First-principles data

BLYP gives Fe2PtCo (Pmmm) (remark: doubtful: it includes the strain energy of another functional's geometry) a formation energy of -0.04 eV/atom.
PBEsol gives hcp ruthenium a density of states within about 0.2 eV of the Fermi level of 0.791 states/eV per atom and a melting point of 2687 K. As measured, it has a melting point of 2310 °C, or 2583 K (cph).